{"compound": "Hf at the bcc Mo Σ19 (116)[1-10] symmetric tilt boundary", "system": "1 solute atom per 0.61 nm²", "method": "r2SCAN", "remark": "only its sign was checked against measurements", "Rice-Wang strengthening energy per solute atom (positive = strengthening, negative = embrittling), solute in its most stable site on either fracture surface [eV]": 0.29, "solute-induced change in work of separation, with the solute at its most stable site on either fracture surface [J/m2]": 0.08}
{"compound": "Ni at the Σ13 (320)[001] symmetric tilt grain boundary in fcc Cu", "system": "1 solute atom per 0.69 nm²", "method": "PBEsol", "remark": "only its sign in r2SCAN was checked against measurements", "Rice-Wang strengthening energy per solute atom (positive = strengthening, negative = embrittling), solute in its most stable site on either fracture surface [eV]": 0.01}